Simulation summary

triclinic C₄H₈N₂O₂Se (P1̄, no. 2) by r2SCAN+D3(BJ) (remark: doubtful) => electron effective mass 3.62 electron masses
8H-carborundum (P6₃mc, no. 186), biaxially strained by -2.4% in the (112̄0) plane by GFN1-xTB (tight binding) => electron effective mass 0.54 electron masses; vs experimental value: unstrained SiC (phase not stated): electron mass = 0.6 m_e
tetragonal AsGaO₂S (P4mm, no. 99) by PBEsol+D3(BJ) => electron effective mass 0.25 electron masses
tetragonal Cs₃TaS₄ (I4̄2m, no. 121) by DFT-LDA => electron effective mass 0.74 electron masses
Y3O4At (P4/mmm) by r2SCAN meta-GGA => electron effective mass 0.77 electron masses
monoclinic Na₂AlCoO₄ (P2/m, no. 10) by r2SCAN meta-GGA => electron effective mass 1.08 electron masses
trigonal Na₂Nb₂Se₃Te (P3m1, no. 156) by WC => electron effective mass 0.52 electron masses
monoclinic Ga₅BN₅P (Cm, no. 8) by r2SCAN meta-GGA (remark: doubtful: the gap is so narrow that the bands may be inverted) => electron effective mass 0.20 electron masses
Pb2SnS3 (Amm2) by r2SCAN meta-GGA => electron effective mass 0.26 electron masses
monoclinic C₈H₄N₂S₂ (P2₁/c, no. 14), at 6 GPa by rVV10 => electron effective mass 3.54 electron masses
LaNiO6I (P312) by r2SCAN meta-GGA => electron effective mass 0.84 electron masses
orthorhombic Bi₂WO₆ (bismuth tungsten oxide) (Aea2, no. 41), biaxially strained by -4.5% in the (001) plane by r2SCAN meta-GGA (remark: doubtful) => electron effective mass 1.23 electron masses